HSE06 on r2SCAN geometries gives an O atom (neighbours Zn at 1.96 Å (which has 5 O), Zn at 2.01 Å (4 O), In at 2.11 Å (5 O), Ga at 2.18 Å (5 O); 3.49 Å from the defect) at an O vacancy holding one H (charge 0; as H on metal; the missing O was bonded to 2 In, 1 Ga and 1 Zn; nearest metals Ga at 2.1 Å, In at 2.2 Å, Zn at 2.3 Å, In at 2.3 Å and Zn at 3.3 Å) in amorphous InGaZnO4 (a-InGaZnO4) (remark: not checked against measurements; a learned potential made the glass; the structure isn't a minimum in HSE06; it may ionize in a larger cell; this form is never the stable one in HSE06) an isotropic ¹⁷O hyperfine coupling of -82.0 MHz, a principal ¹⁷O hyperfine value (smallest in size) of -70.0 MHz, a principal ¹⁷O hyperfine value (middle in size) of -70.0 MHz and a principal ¹⁷O hyperfine value (largest in size) of -107 MHz.